Calculated properties

SbAlNP (P2221)
functional: PET-OMAD-S (machine-learned potential)
V/N: 18.1 Å³/atom